Simulation summary

Within rev-vdW-DF2, the band of the twist of CH2 bonded to two C (mixed with the twist of CH2 bonded to C and Si; one mode per cell) at the reacting site after the step O-H* + Si(nPr)Cl3 → O-Si(nPr)Cl2* + HCl on hydroxylated m-HfO2(-111) surface (OH coverage: 2.3 nm⁻² terminal, 2.3 nm⁻² bridging) (1.3 nm² cell) (remark: such values missed their lab check in r2SCAN+rVV10; the product may have lower forms) is found to have a harmonic wavenumber of 1282 cm^-1. The P_Te–Cl_Te pair in ZnTe (charge 0, Cs symmetry, local vibrational mode: the highest of 9, mainly a stretch of Zn-P) was studied in DFT (r2SCAN), where its harmonic wavenumber equals 372 cm^-1 and its harmonic wavenumber for a supercell of 64 lattice sites with single-k-point sampling equals 372 cm^-1. Within DFT-PBEsol, the band of the symmetric Si-H stretch of SiH2 bonded to Cl and Si (one mode per cell) at the reacting site after the step SiH2Cl2(g) → SiH2Cl* + Cl* (at two neighbouring top atoms (bare Si and bare Si)) on H-terminated Si(111) (apart from the reaction site) (1.2 nm² cell) (remark: the product may have lower forms) is found to have a harmonic wavenumber of 2131 cm^-1. Within DFT-PBEsol, the band of the Ga-O stretch of O bonded to Al, Ga and In (mixed with the symmetric In-O stretch of O bonded to Al, Ga and In; one mode per cell) at the reacting site after the step O-H* + O-AlMe2* → (O)2AlMe* + CH4 (earlier: AlMe3 monomer binds at O-H and loses Me as CH4) on amorphous InGaZnO4 with a surface OH density of 6.9 nm⁻² (1.2 nm² cell) (remark: such values missed their lab check in r2SCAN+rVV10; one small patch, and a learned potential made the glass; another conformer than in r2SCAN+rVV10; the product may have lower forms) is found to have a harmonic wavenumber of 491 cm^-1. The band of the bend of OH bonded to Hf and Si (one mode per cell) at the reacting site before the step O-HfI3* + NH3 → O-HfI2(NH2)* + HI (earlier: HfI4 binds at O-H and loses I as HI) on hydroxylated α-cristobalite SiO2(101) (single silanols, 4.9 OH/nm²) (1.6 nm² cell) was studied in rev-vdW-DF2 (remark: such values missed their lab check in r2SCAN+rVV10), where its harmonic wavenumber equals 1130 cm^-1. Within DFT-PBEsol, the band of the rock of CH3 bonded to C (mixed with the wag of CH2 bonded to C and Zn; the 2nd highest in wavenumber of 3 such; one mode per cell) at the reacting site after the step ZnEt2 → ZnEt* + Et* on clean Ir(111) (1.0 nm² cell) (remark: such values missed their lab check in r2SCAN+rVV10; the product may have lower forms) is found to have a harmonic wavenumber of 1094 cm^-1. Within DFT-PBEsol, the band of the umbrella of CH3 bonded to Si (3 modes per cell) at the reacting site after the step N-H* + SiMe3(NMe2) → N-SiMe3* + HNMe2 on β-Si3N4(10-10) with 4.5 NH2 and 4.5 NH per nm² (1.3 nm² cell) (remark: such values missed their lab check in r2SCAN+rVV10; the product may have lower forms) is found to have an intensity-weighted mean harmonic frequency of 1210 cm^-1. Within HSE06 at r²SCAN's lattice, the La_Zr–C_O pair in m-ZrO2 (charge +3, at a 3-fold site of O, C1 symmetry, local vibrational mode: the 3rd highest of 3) (remark: its lab check passed, but had no case like this; the structure may be metastable in r2SCAN) is found to have a harmonic wavenumber of 872 cm^-1. The band of the skeletal bend at CH bonded to two C and O (mixed with the rock of CH3 bonded to C; one mode per cell) at the reacting site after the step AlMe2(OiPr) → AlMe(OiPr)* + Me* on clean Mo(110) (1.1 nm² cell) was studied in DFT-PBEsol (remark: such values missed their lab check in r2SCAN+rVV10; the product may have lower forms), where its harmonic wavenumber equals 368 cm^-1. Within r²SCAN+rVV10, the band of the up-and-down vibration of H bonded to three Ru (one mode per cell) at the reacting site after the step Pt(MeCp)Me3 → C9H15Pt* + H* (Pt(MeCp)Me3 dissociates at a C-H bond of the ring's methyl) on Ru(0001), with a quarter layer of O in hcp hollows (2×2) (1.0 nm² cell) (remark: such values missed their lab check in r2SCAN+rVV10; the product may have lower forms) is found to have a harmonic wavenumber of 1216 cm^-1 and a harmonic frequency of the deuterated isotopologue (D replacing H) of 864 cm^-1. Within DFT-PBEsol, the band of the O-H stretch of hydrogen-bonded OH bonded to three Al (the 3rd highest in wavenumber of 3 such; one mode per cell) at the reacting site after the step O-H* + SiMe3(NMe2) → O-SiMe3* + HNMe2 on hydroxylated α-Al2O3(1-102) surface with 4.1 terminal and 4.1 bridging OH groups per nm² (1.2 nm² cell) (remark: such values missed their lab check in r2SCAN+rVV10; the product may have lower forms) is found to have a harmonic wavenumber of 2294 cm^-1. Within DFT-PBEsol, the band of the scissor of SiH2 bonded to C and Si (one mode per cell) at the reacting site after the step SiH3CH3(g) → SiH2CH3* + H* (at the two atoms of one dimer (bare Si and bare Si)) on clean Si0.5Ge0.5(001)(2×1) (2.5 nm² cell) (remark: the product may have lower forms) is found to have a harmonic wavenumber of 885 cm^-1. The band of the Al-Mo stretch of Mo bonded to four Al, two Cl and O (mixed with the motion of the slab's own bonds; one mode per cell) at the reacting site after the step MoO2Cl2 → MoOCl2* + O* on clean Al(111) (1.1 nm² cell) was studied in rev-vdW-DF2 (remark: such values missed their lab check in r2SCAN+rVV10; the product may have lower forms; less sure, as it couples to atoms that were held), where its harmonic wavenumber equals 295 cm^-1. Within RPBE at r²SCAN's lattice, Ga on Sb's site next to interstitial H in zinc-blende GaSb (F-43m) (charge -1, Cs but nearly C3v symmetry, local vibrational mode: the highest of 5, an asymmetric Ga-H-Ga stretch) (remark: rough, as the stretch pulls hard on its neighbours) is found to have a harmonic wavenumber for a supercell of 64 lattice sites with single-k-point sampling of 1794 cm^-1. A Si_Ga center in CuAu-I ordered GaInAs2 (#115) (In and Ga in alternate (001) planes (the real alloy is mostly random), charge +1, D2d symmetry, local vibrational mode: the highest of 2, 2-fold degenerate) was studied in PBEsol at r²SCAN's lattice, where its harmonic wavenumber for a supercell of 64 lattice sites with single-k-point sampling equals 342 cm^-1. Within r²SCAN+rVV10, the band of the rock of NH2 bonded to Al (2 modes per cell) at the reacting site before the step N-H* + Hf(NEtMe)4 → N-Hf(NEtMe)3* + HNEtMe on (10-10) surface of AlN with one NH2 group bonded to each outermost aluminum and one hydrogen atom to each outermost nitrogen (0.9 nm² cell) (remark: less sure, as it couples to atoms that were held) is found to have an intensity-weighted mean harmonic frequency of 730 cm^-1 and a harmonic frequency of the deuterated isotopologue (D replacing H) of 554 cm^-1. The band of the antisymmetric Ga-N stretch of N bonded to three Ga and Si (mixed with the Ga-N stretch of N bonded to two C and Ga; the lower in wavenumber of 2 such; one mode per cell) at the reacting site after the step SiMe3(NMe2) → SiMe3* + NMe2* on bare GaN(10-10) (1.0 nm² cell) was studied in r²SCAN+rVV10 (remark: the product may have lower forms), where its harmonic wavenumber equals 539 cm^-1. The V_W–O_Se pair in 2H-WSe2 (2H polytype, at the measured lattice, charge -1, Cs symmetry, local vibrational mode: the 3rd highest of 4) was studied in DFT (r2SCAN) (remark: the ground state's spin is unsure; may lie within the host's longitudinal optical band), where its harmonic wavenumber equals 317 cm^-1. Within hybrid DFT (HSE06), the Sn_Ge–C_Ge pair in Ge (at the measured lattice, charge 0, C3v symmetry, local vibrational mode: the 2nd highest of 2) is found to have a harmonic wavenumber for a supercell of 64 lattice sites with single-k-point sampling of 510 cm^-1. Within DFT (r2SCAN), interstitial H next to interstitial H in rhombohedral LaAlO3 (R-3c) (charge 0, Ci symmetry, local vibrational mode: the 5th highest of 5, mainly a rattling of the whole H2 molecule) is found to have a harmonic wavenumber of 826 cm^-1. Within RPBE, the Nb_W–N_S pair in 2H-WS2 (#194) (2H polytype, at the measured lattice, charge 0, Cs symmetry, local vibrational mode: the 3rd highest of 5) is found to have a harmonic wavenumber of 575 cm^-1. Within DFT (r2SCAN), the O_P–N_P pair in GaP (charge 0, Cs symmetry, local vibrational mode: the 4th highest of 5) is found to have a harmonic wavenumber of 440 cm^-1 and a harmonic vibrational frequency with ¹⁸O substituted for ¹⁶O at the defect O atom of 419 cm^-1. The H_i–P_In pair in InP (charge +1, C3v symmetry, local vibrational mode: the 2nd highest of 9 found about its light atoms, a bend or wag of H across its bond to P, 2-fold degenerate) was studied in RPBE at r²SCAN's lattice (remark: further local modes may be missing), where its harmonic wavenumber for a supercell of 64 lattice sites with single-k-point sampling equals 709 cm^-1. The N_O–N_O pair in ZrHfO4 (#7) (polar orthorhombic phase, Hf and Zr in alternate (001) planes, charge +3, at a 3-fold site of O and a 4-fold site of O, C1 symmetry, local vibrational mode: the only one, mainly a stretch of N-N) was studied in HSE06 at r²SCAN's lattice (remark: its lab check passed, but had no case like this), where its harmonic wavenumber equals 2037 cm^-1. Within PBEsol at r²SCAN's lattice, the Si_Ga–Li_Ga pair in monoclinic Ga2O3 (charge -1, at a 4-fold site of Ga and a 6-fold site of Ga, C1 symmetry, local vibrational mode: the 2nd highest of 4, mainly a stretch of O-Si) (remark: its lab check passed, but had no case like this) is found to have a harmonic wavenumber of 848 cm^-1. The Li_i–Ag_Zn pair in ZnO (charge +1, Cs symmetry, local vibrational mode: the 2nd highest of 5) was studied in DFT (r2SCAN) (remark: its lab check passed, but had no case like this; may lie within the host's longitudinal optical band), where its harmonic wavenumber equals 598 cm^-1 and its harmonic frequency with ⁶Li replacing ⁷Li at the defect's Li site equals 607 cm^-1.